Computed values

Calculations on Hf2IrNi3 in R-3m with AM05 yield a formation enthalpy of -0.62 eV/atom.